First-principles data

Crystal  Symmetry  System  Functional  Remark  Result
ScRh4Al3  R-3m  -  MACE-MPA-0 (machine-learned potential)  -  bulk modulus 186 GPa
Cd1 Hg2 Se2 Te3 Zn2  P1  Cm-type order, 46% pairs of dissimilar atoms  PBEsol  -  lattice constant a 4.362 Å; lattice constant b 7.555 Å; lattice constant c 9.748 Å; density 6.715 g/cm³; mean distance to the nearest neighbour 2.595 Å
Al1 Ga1 Se2 Te2 Zn1  C2  -  HSE03  doubtful  hole mass (harmonic mean over directions) 0.276 m_e
6H-zinc monosulfide  -  +2% biaxial strain in (10-10), no Poisson relaxation  PBEsol  -  energy relative to the unstrained cell 7.473 meV/atom; mean in-plane stress, positive in tension 3.395 GPa
wolframite-type GaTaO4  P2/c  -  RS-DDH  -  computed smallest direct gap 5.622 eV; median energy of the optical transitions 10.62 eV
Pt1 S10 Ti4  C2/m  +3% biaxial strain parallel to (001)  r2SCAN+rVV10  -  longest distance from Ti to its first shell of neighbours 2.464 Å; strain normal to the (001) plane -2.083 %
Al1 Fe1 Os1 Ti1  F-43m  +1.2% biaxial strain parallel to (001)  PBEsol  -  net moment 0.2 μB per atom
B1 Cl5 H3 N1 Pb1 Si1  P21/m  -  PBEsol+D3(BJ)  -  hole mass (harmonic mean over directions) 3.167 m_e